HSE06 predicts that MgCdSSe in R3m (+0.75% uniaxial strain along [0001]) has a calculated band gap of 2.16 eV. PBEsol gives NiMn2TiO6 in R3 a lowest optical phonon at the zone centre (negative if imaginary) of 161.4 cm⁻¹.